formula & case & functional & remark & log10 of the attempt frequency for reaction from the adsorbed state in s⁻¹ at 250 °C & log10 of the surface reaction rate constant relative to the adsorbed state, k in s⁻¹, T = 250 °C \\
\hline
a-SiO2 slab with 4.1 surface OH per nm² & reaction O-[C3H9Si]* + RuCp2 → O-Ru(C5H5)* + [C3H9Si]C5H5 (RuCp2 = bis(cyclopentadienyl)ruthenium) at a full inhibitor layer of (dimethylamino)trimethylsilane (bound by SiMe3(NMe2) + H* → SiC3H9* + C2H7N; 2.8 per nm²), 1.45 nm² periodic slab, gas held at 10 Pa & transition-state theory on r2SCAN+rVV10 & not checked against measurements; a higher saddle may lie on the way; one patch of a glass that a learned potential made; the slab has a lower form; with estimated vibrations & 11.6 & -27.1 \\
a-HfO2 slab with 6.7 surface OH per nm² & reaction triazole → C2H2N3* + H* (by N-H scission; triazole = 1,2,4-triazole), 1.19 nm² periodic slab, gas held at 10 Pa & transition-state theory on r2SCAN+rVV10 & this method missed its lab check on sticking probabilities; one patch of a glass that a learned potential made; with estimated vibrations & 12.8 & 9.7 \\